[HSE] In4Ga2P3As3 (Pmm2, #25): effective mass of electrons = 0.06 m_0
[optPBE-vdW] ZnCdO4 (P2_1/c, #14) (remark: doubtful): effective mass of electrons = 1.36 m_0
[SCAN] Cs2SN2 (R-3m, #166): effective mass of electrons = 1.07 m_0
[r²SCAN+D3(BJ)] ScGeSe3 (R-3, #148): effective mass of electrons = 0.92 m_0
[SG4] Mg2SnZnO4 (Pmm2): effective mass of electrons = 0.34 m_0
[r²SCAN] Sr3Al2MoO9 (P-3m1, #164) (remark: doubtful): effective mass of electrons = 1.05 m_0
[r²SCAN] AlSiO3 (P-31m, #162) (remark: doubtful): effective mass of electrons = 2.42 m_0
[r²SCAN] Cs2Na3LiSbAs (Pm, #6): effective mass of electrons = 0.17 m_0
[PBEsol+SOC] NaBeP (P4/nmm, #129) (remark: doubtful): effective mass of electrons = 0.42 m_0
[r²SCAN] K3NaS2 (P-4m2, #115): effective mass of electrons = 0.36 m_0
[r²SCAN] Ag2TiSeTe2 (Cmc2_1, #36): effective mass of electrons = 0.68 m_0
[r²SCAN] AgAlSeTe (Cc, #9): effective mass of electrons = 0.15 m_0
[rVV10] As2S2Te (R3m, #160): effective mass of electrons = 0.20 m_0
[PBEsol+SOC] FrCdCl3 (Pm-3m, #221): effective mass of electrons = 0.23 m_0
[BEEF-vdW] Cs2Pb2I5Br (Amm2, #38): effective mass of electrons = 0.22 m_0
[r²SCAN+D3(BJ)] Mg4BiSbN6 (Cm, #8): effective mass of electrons = 0.23 m_0
[r²SCAN] NaInTe2 (P-3m1, #164): effective mass of electrons = 0.33 m_0
[GGA-PBEsol] TlScCl2F4 (C2/m, #12) (remark: doubtful): effective mass of electrons = 0.98 m_0
[AK13] CaSnAs2 (I-42d): effective mass of electrons = 0.75 m_0
[GGA-PBEsol] Hg2InAlI4 (P1) (remark: doubtful): effective mass of electrons = 0.39 m_0
[GGA-PBEsol] CsMgAgTe2 (Cmme, #67): effective mass of electrons = 0.33 m_0
[vdW-DF2] InGa2BAs2P2 (Cm, #8): effective mass of electrons = 0.09 m_0
[HSE] YVN2 (P6_3/mmc, #194) (remark: doubtful: the gap is so narrow that the bands may be inverted): effective mass of electrons = 0.33 m_0
[r²SCAN+D3(BJ)-ATM] Mg2SnGeN4 (Pc, #7): effective mass of electrons = 0.22 m_0